Compound, System, Method, Remark, Ga share of the CB edge [%], Minority-minus-majority spin splitting of the conduction band minimum (CBM) [eV]
"4.5×10²⁰ cm⁻³ Ga-doped SiC (polytype 3C, F-43m, C-site dopant fraction 0.926%)", "neutral dopants arranged periodically, fixed undoped r2SCAN cell, without spin-orbit interaction", LAK on r2SCAN geometries, not checked against measurements, 1.1, 0.005